[linear response in r2SCAN] Nb₃AlC₂ (P6₃/mmc): electron-phonon mass enhancement parameter λ at the r2SCAN level = 0.40
[r2SCAN with the coupling to phonons] L21 ScAu₂In: r2SCAN Sommerfeld coefficient = 6.77 mJ/(mol K²)
[r2SCAN+rVV10] LaCu₂In₂(113) surface (P4/nmm): surface energy σ = 1.30 J/m^2
[strained cells' levels (r2SCAN, without spin-orbit coupling)] ZnAs₂ (P2₁/c): deformation potential Ξ of the conduction band = 3.0 eV
[r2SCAN, with HSE06's ε∞] CuV2O6 (P-1): static dielectric constant κ = 11.3
[strained cells' stresses (r2SCAN+rVV10)] ThSe₂ (Pnma): AMSET input longitudinal modulus = 131 GPa
[r2SCAN's bands fitted to HSE06's (with spin-orbit coupling)] CdI2-type SiS₂: band gap used in the calculation (HSE06 with spin-orbit coupling) = 2.21 eV
[r²SCAN] YO (Fm-3m): B_0 = 155 GPa